RaYInO4 (Pca21) / HSE06 / calculated electronic band gap 3.4 eV
Mn₃AsH (P4/mmm) / r2SCAN / modulus of rigidity 56 GPa / elastic modulus (E) 139 GPa
FeB-type MnB (Pnma) / phonons alone in PBEsol, with the spins held in order, at 300 K / electron MFP for e-ph scattering ℓe-ph(300 K) 5.9 nm / phonon-limited electrical resistivity at room temperature 24.83 μΩ·cm; vs experiment: resistivity 57 μΩ cm (293 K)
Zr₂TlC MAX phase / a learned potential, harmonic, on a structure that the potential relaxed and DFT didn't / lowest Γ-point optical phonon frequency from a machine-learned potential (negative if imaginary) 50 cm-1 / highest zone-centre mode wavenumber from an ML force field neglecting LO/TO splitting 593 cm-1 / lowest phonon frequency at cell-doubling wavevectors from a machine-learning potential (negative if imaginary) 31 cm-1 / MLIP minimum phonon frequency ω_min (negative if imaginary, otherwise 0) 0 cm-1 / highest phonon frequency from a machine-learned interatomic potential 600 cm-1 / average phonon frequency from a machine-learning interatomic potential 258 cm-1
FeCrTeO₆ (P4₂nm) / r2SCAN (remark: without scattering by spins) / lattice contribution to the thermal conductivity along a at room temperature (Boltzmann transport, r2SCAN functional) 20.32 W/m-K / phonon thermal conductivity along b at room temperature from r²SCAN Boltzmann transport calculations 20.32 W/m-K / c-axis lattice thermal conductivity at room temperature from the Boltzmann transport equation with r2SCAN 21.90 W/m-K / lattice contribution to the thermal conductivity at room temperature (directional average, single isotope per element, r2SCAN + BTE) 21.20 W/m-K / max. principal κL (300 K, BTE, r2SCAN) 21.90 W/m-K
RbSn₃As₃ (Pnma) / AMSET without the carriers' screening of phonons (r2SCAN's bands fitted to HSE06's, with spin-orbit coupling) / thermoelectric power from AMSET for 10¹⁹ electrons/cm³ at 900 K -404 μV/K / electron POP scattering rate at 900 K (undoped crystal) 107.4 per ps / relative contribution of polar optical phonons to electron scattering in the pure crystal at 900 K 83 %
Ba₃(AsO₄)₂ (R-3m) / HSE06 / formation energy per atom -2.4 eV atom⁻¹; vs experiment: formation enthalpy -3421.7 kJ/mol (298.15 K)
BaZn₂Si₂O₇ (Cmcm) / Boltzmann equation in r2SCAN / wave-like tunneling fraction of the lattice thermal conductivity at room temperature from the Boltzmann transport equation with r2SCAN 11.47 % / lattice thermal conductivity anisotropy ratio κ_max/κ_min at room temperature (BTE, r2SCAN) 1.70 / lattice thermal conductivity along the least conductive direction at room temperature (r2SCAN) 1.98 W/m-K / average phonon broadening relative to mode frequency at room temperature from the BTE with the r2SCAN functional 2.34 % / average κL at room temperature (BTE, r2SCAN) 2.76 W/m-K